Calculated properties

Q: What does r²SCAN+U shifted to the HSE06 gap give for rhombohedral cobalt zirconium hexafluoride (space group #166)?
A: The photon energy at which the direct absorption coefficient reaches 1 μm⁻¹ is 5.17 eV, the calculated onset–gap separation (E_onset − E_gap) is 0.13 eV, the photon energy at which the direct absorption coefficient reaches 10 μm⁻¹ is 6.19 eV, the direct absorption coefficient at 589 nm is 0.00 per μm and the ideal PCE at 0.5 μm absorber thickness (direct transitions only) is 0.0 %.

Task: estimate the r²SCAN+rVV10 result for orthorhombic Ba2GeTe4 (space group #40).
Answer: second-order elastic constant C11 38.5 GPa, second-order elastic constant C12 11.0 GPa, second-order elastic constant C13 22.4 GPa, second-order elastic constant C22 32.1 GPa, second-order elastic constant C23 15.1 GPa and second-order elastic constant C33 48.1 GPa

Task: estimate the r2SCAN result for Pd3AuB (space group Amm2).
Answer: number of electrons in occupied 4d states per Pd atom 9.2, centre of gravity of the occupied Pd 4d states with respect to the Fermi energy -3.11 eV, number of electrons in occupied 5d states per Au atom 9.7, centre of gravity of the occupied Au 5d states with respect to the Fermi energy -4.44 eV, number of electrons in occupied 2p states per B atom 2.3 and centre of gravity of the occupied B 2p states with respect to the Fermi energy -5.32 eV

Q: What does r2SCAN give for PrCu2Ge2 (space group I4/mmm)?
A: The shear modulus is 60.8 GPa, the Young's modulus is 153 GPa, the Poisson's coefficient ν is 0.26, the mass per unit volume is 7.77 g/cm3, the bulk modulus under hydrostatic loading is 106 GPa and the Ranganathan–Ostoja-Starzewski anisotropy index is 0.16.

Q: What does r²SCAN+rVV10 shifted to the HSE06 gap give for monoclinic Al2Cl8Ge (space group #12)?
A: The photon energy at which the direct absorption coefficient reaches 1 μm⁻¹ is 4.99 eV, the calculated onset–gap separation (E_onset − E_gap) is 0.28 eV, the photon energy at which the direct absorption coefficient reaches 10 μm⁻¹ is 5.01 eV, the direct absorption coefficient at 589 nm is 0.00 per μm and the ideal PCE at 0.5 μm absorber thickness (direct transitions only) is 0.0 %.

Q: What does r²SCAN+rVV10 give for C6H13Cl2NO (space group P-1)?
A: The H–N nearest-neighbor distance is 1.06 angstrom, the C–H nearest-neighbor distance is 1.09 angstrom, the C–O nearest-neighbor distance is 1.42 angstrom, the C–Cl nearest-neighbor distance is 1.81 angstrom and the H–Cl nearest-neighbor distance is 1.97 angstrom.

Q: What does r²SCAN+rVV10 give for monoclinic BaIO4Os (space group #12)?
A: The net magnetic moment μ is 0.00 μB/atom.

Task: estimate the r2SCAN result for cubic AsBi2Mg6N (space group #225).
Answer: second-order elastic constant C11 125 GPa, second-order elastic constant C12 31.0 GPa and second-order elastic constant C44 31.8 GPa

Task: estimate the r2SCAN result for monoclinic Au5Ca4Si2 (space group #10).
Answer: average QTAIM atomic volume of Ca 13.7 Å3, average QTAIM atomic volume of Au 29.4 Å3 and average QTAIM atomic volume of Si 21.8 Å3

Q: What does r²SCAN+rVV10 give for triclinic C11H14ClNO (space group #2)?
A: The electron effective mass along a direction 8° from [100] is 2.4 m₀, the electron effective mass at 17° from the b axis is 5.0 m₀ and the electron effective mass along a direction 16° from the reciprocal axis c* is 7.6 m₀.

Task: estimate the r²SCAN+rVV10 result for triclinic C13H13F2IN2 (space group #2).
Answer: electric field gradient V_zz at I 122 ×10²¹ V/m², η_Q(I) 0.10, modulus of the iodine nuclear quadrupole coupling e²Qq/h 2029 MHz and highest pure quadrupole resonance frequency of iodine 608 MHz

Task: estimate the r2SCAN result for tetragonal Ge2Ni2ScSi (space group #139).
Answer: unscreened Drude ħω_p 4.48 eV, lowest principal unscreened plasma frequency 3.74 eV, energy of the lowest plasmon mode 17.44 eV, percentage of solar radiation absorbed by an opaque slab 43 %, visible transmittance T_vis at a film thickness of 10 nm 24 % and hyperbolic bandwidth 0.00 eV

Task: estimate the r2SCAN result for hexagonal AlIrTi (space group #194).
Answer: ε_1 at 633 nm -8.6 and dielectric loss factor ε″ at 633 nm wavelength 22

Task: estimate the r²SCAN shifted to the HSE06 gap result for rhombohedral Ag3S8SnY3 (space group #166).
Answer: zero-frequency electronic refractive index 2.53, ion-clamped dielectric constant 6.40, n at 589 nm 2.71, static electronic birefringence 0.091, birefringence at 589 nm 0.120 and photon energy at which the direct absorption coefficient reaches 1 μm⁻¹ 1.85 eV

Task: estimate the HSE06 result for orthorhombic CH4O2N2 (space group #19).
Answer: calculated bandgap 7.24 eV

Task: estimate the r2SCAN result for LaY2InO (space group P4/mmm).
Answer: Y–O nearest-neighbor distance 2.41 angstrom, La–O nearest-neighbor distance 2.52 angstrom and La–In nearest-neighbor distance 3.41 angstrom